Simulation summary

## SrScInSnO6 (space group R3)
MACE-MPA-0 (machine-learned potential) results
lowest zone-center optical phonon frequency (negative if imaginary): 116.8 cm^-1

## CsRbCd2P2 (space group P-3m1)
r²SCAN results
lowest zone-center optical phonon frequency (negative if imaginary): 44.94 cm^-1
average κ$_{L}$ at 300 K: 1.744 W/(m K)
lattice thermal conductivity perpendicular to the c axis at 300 K: 2.224 W/(m K)
lattice thermal conductivity κ$_{L}$ along c at 300 K: 0.786 W/(m K)
mean κ$_{lat}$ of the monoisotopic crystal at T = 300 K: 1.763 W/(m K)

## Al4N3P (space group Pmm2)
HSE06 results
lowest zone-center optical phonon frequency (negative if imaginary): 174.2 cm^-1

## TaMo$_{8}$ intermetallic (space group I4/mmm), at 1.5 gigapascals
PBEsol results
lowest zone-center optical phonon frequency (negative if imaginary): 128.4 cm^-1

## Y4Te3 (space group R-3m)
PBEsol results
lowest zone-center optical phonon frequency (negative if imaginary): 56.98 cm^-1

## Cu2Al2S3Te (space group C2), +1.5% biaxial strain in the (100) plane
PBEsol results
lowest zone-center optical phonon frequency (negative if imaginary): 69.19 cm^-1

## iron indium silicide (Fe$_{6}$InSi) (space group P4/mmm)
r²SCAN results
remark: doubtful: it relaxed to a cell whose proportions differ from the given one's by over 8%
lowest zone-center optical phonon frequency (negative if imaginary): 103.6 cm^-1

## InGa$_{5}$As$_{3}$Sb$_{3}$ (space group P3m1)
r²SCAN results
lowest zone-center optical phonon frequency (negative if imaginary): 31.99 cm^-1

## hafnium titanium nitride (HfTi$_{2}$N$_{2}$) (space group Immm), at 5 gigapascals
PET-OMat-S (machine-learned potential) results
lowest zone-center optical phonon frequency (negative if imaginary): 119.2 cm^-1

## Ga2Al2As3Sb (space group C2), -3% biaxial strain in the (001) plane, other dimensions held
HISS results
lowest zone-center optical phonon frequency (negative if imaginary): 80.28 cm^-1

## aluminum phosphide (AlP) (space group P4$_{2}$/mnm), fixed AlAs cell
PET-OMat-S (machine-learned potential) results
lowest zone-center optical phonon frequency (negative if imaginary): 80.70 cm^-1

## Zn3SSeTe (space group Cm, monoclinic), +3.38% shear, axes [001] and [010]
r²SCAN results
lowest zone-center optical phonon frequency (negative if imaginary): 63.23 cm^-1
one-third of the trace of the high-frequency dielectric tensor: 6.647
direction-averaged n(0): 2.578

## Al$_{2}$In$_{2}$N$_{2}$PAs (space group Pmm2), under biaxial strain of +2% in the (100) plane, other dimensions fixed
HSE06 results
lowest zone-center optical phonon frequency (negative if imaginary): 85.58 cm^-1

## Ba2Sr3Pd (space group Immm), -1.6% biaxial strain in the (001) plane
HSE06 results
lowest zone-center optical phonon frequency (negative if imaginary): 31.27 cm^-1

## SnGePb4 (space group P3m1)
r²SCAN results
lowest zone-center optical phonon frequency (negative if imaginary): 13.64 cm^-1

## TiCu$_{2}$Al intermetallic (space group Fm$\bar{3}$m), under biaxial strain of +1.6% in the (001) plane
optB88-vdW results
lowest zone-center optical phonon frequency (negative if imaginary): 134.1 cm^-1

## ordered Ba$_{0.5}$Ca$_{0.5}$CuP (space group P$\bar{3}$m1)
HSE06 results
lowest zone-center optical phonon frequency (negative if imaginary): 89.06 cm^-1

## Ag2CdI4 (space group I-42m), -1.2% biaxial strain in the (100) plane
vdW-DF-cx results
lowest zone-center optical phonon frequency (negative if imaginary): 26.64 cm^-1

## delafossite CuInO2 (space group R-3m), +3.6% shear strain between [11-20] and [1-100]
HISS results
lowest zone-center optical phonon frequency (negative if imaginary): 127.9 cm^-1

## strontium lithium arsenide (SrLiAs) (space group P6$_{3}$/mmc)
r²SCAN results
lowest zone-center optical phonon frequency (negative if imaginary): 91.29 cm^-1

## TiRu$_{2}$In intermetallic (space group Fm$\bar{3}$m)
LDA results
lowest zone-center optical phonon frequency (negative if imaginary): 162.0 cm^-1

## Ir3Ga2Al (space group P4/mmm), +1.5% biaxial strain in the (001) plane, other dimensions held
PBEsol results
lowest zone-center optical phonon frequency (negative if imaginary): 65.41 cm^-1

## calcium magnesium fluoride (Ca$_{2}$MgF$_{6}$) (space group I4/mmm)
WC results
lowest zone-center optical phonon frequency (negative if imaginary): -56.49 cm^-1

## mercury hafnium fluoride (HgHfF$_{6}$) (space group R$\bar{3}$)
r²SCAN results
remark: doubtful: it relaxed to a cell whose proportions differ from the given one's by over 8%
lowest zone-center optical phonon frequency (negative if imaginary): 77.65 cm^-1
one-third of the trace of the high-frequency dielectric tensor: 2.401
direction-averaged n(0): 1.550
birefringence n$_{∥}$ − n$_{⊥}$ relative to the optic axis: 0.041

## BaSr$_{4}$Ca intermetallic (space group P4/mmm)
HSE06 results
lowest zone-center optical phonon frequency (negative if imaginary): 45.42 cm^-1

## ZrIrBi intermetallic (space group F$\bar{4}$3m)
r²SCAN results
lowest zone-center optical phonon frequency (negative if imaginary): 147.3 cm^-1
average κ$_{L}$ at 300 K: 12.89 W/(m K)
mean κ$_{lat}$ of the monoisotopic crystal at T = 300 K: 13.04 W/(m K)

## Nb$_{3}$VSn$_{2}$ intermetallic (space group Amm2), fixed HfNb$_{3}$Sn$_{2}$ cell
PET-OMat-S (machine-learned potential) results
lowest zone-center optical phonon frequency (negative if imaginary): 87.90 cm^-1

## ordered GdNiSi$_{2.5}$Ge$_{0.5}$ (space group Amm2)
PBEsol results
lowest zone-center optical phonon frequency (negative if imaginary): 84.56 cm^-1

## La3CuAl3Ge2 (space group P-62m)
PET-MAD-S 1.6 (machine-learned potential) results
lowest zone-center optical phonon frequency (negative if imaginary): 61.83 cm^-1

## B20 RuSi, uniaxial strain ∥ [110]: -0.5%
SOGGA11 results
lowest zone-center optical phonon frequency (negative if imaginary): 166.6 cm^-1

## cerium copper oxide (Ce$_{2}$CuO$_{4}$) (space group Cmce)
PBEsol results
lowest zone-center optical phonon frequency (negative if imaginary): -112.7 cm^-1

## NbCoSn intermetallic (space group F$\bar{4}$3m)
HSE06 results
lowest zone-center optical phonon frequency (negative if imaginary): 214.8 cm^-1